Computed values

Crystal  System  Functional  Remark  H-O distance at the transition state (a bond that the reaction forms) [Å]  Si-O distance at the transition state (a bond that the reaction forms) [Å]  O-H distance at the transition state (a bond that the reaction breaks) [Å]  Si-O distance at the transition state (a bond that the reaction breaks) [Å]  Lower bound on the transition state's imaginary frequency [cm-1]  Zero-point correction to the transition-state energy (relative to the separated reactants) [eV]
SiOCH model surface of methylated a-SiO₂ (2.8 Si-CH₃/nm², 1.4 OH/nm²)  reaction OH* + OctPO3H2 → C8H18O3P* + H2O (OctPO3H2 = octylphosphonic acid), slab cell with a surface area of 2.90 nm²  r2SCAN+rVV10  one patch of a glass that a learned potential made; the slab may have a lower form  1.00  1.68  1.61  2.24  104  0.09